Compound; Space group; Case; Method; Remark; Result; experiment
rock-salt rubidium iodide; Fm-3m, no. 225; P = 1 GPa; B3LYP; -; calculated band gap 5.3 eV; RbI (NaCl structure, Fm-3m) at ambient pressure: band gap 6.15 eV
AlCu2Ru; F-43m, no. 216; -; SevenNet-0 (machine-learned potential); -; "Hill shear modulus 32.79 GPa; isotropic Young's modulus in the Voigt–Reuss–Hill (VRH) scheme 92.33 GPa; stiffness matrix element C11 185.4 GPa; stiffness matrix element C12 157.7 GPa; stiffness matrix element C44 57.69 GPa; Hill-averaged Poisson ratio 0.408"; -
ordered BaZr0.5Ti0.5O3; Amm2, no. 38; +1% (100) biaxial strain; GGA-PBE; -; "maximum first-shell bond length around barium 3.201 Å; strain perpendicular to the (100) plane -0.641 %"; -
Pb5C4Ge; R3m, no. 160; -; r²SCAN; doubtful: it includes the strain energy of another functional's geometry; formation energy per atom 1.2 eV per atom; -
WZrS4; P2/m, no. 10; -; rev-vdW-DF2; -; volume 19 Å3/atom; -
hafnium germanate; P-4m2, no. 115; -; GGA-PBE; doubtful; harmonic mean of the directional hole effective masses 1.697 m_0; -
MnCrP2; P-3m1, no. 164; -; GGA-PBE; -; "density of states within about 0.2 eV of the Fermi energy 0.614 states/eV per atom; Fermi velocity averaged over the Fermi surface 2.867 10⁵ m/s; degree of spin polarisation around E_F -6.47 %; largest single-site spin moment (m_max) 1.613 μB"; -
ordered Co3As0.5P0.5; C2, no. 5; -1.5% (010) biaxial strain; GGA-PBEsol; -; "a 12.26 Å; cell length b 4.459 Å; cell parameter along the c axis 8.642 Å; calculated density 8.888 g/cm3; average nearest-neighbor distance 2.225 Å; shortest As–neighbor distance in the first coordination shell 2.248 Å"; -